First-principles data

r2SCAN and HSE06 gives Gd3Y13O24 (space group P1) a largest longitudinal e of 0.04 C/m², a largest longitudinal d of 0.2 pC/N, a largest shear d of 0.2 pC/N, a size of hydrostatic d of 0.2 pC/N, a largest longitudinal g of 1.3 mV m/N and a largest thickness coupling k2 of 0.0 %.